compound  symmetry  functional  bulk elastic modulus [GPa]
CuZnCa₄O₆  #12  SevenNet-l3i5 (machine-learned potential)  103
IrPdSi2  Pmn21  DFT (PBEsol)  207
Ag₄ZrMg₃  #123  HSE06 hybrid DFT  74
SnNiGe  #216  PET-OMat-S (machine-learned potential)  92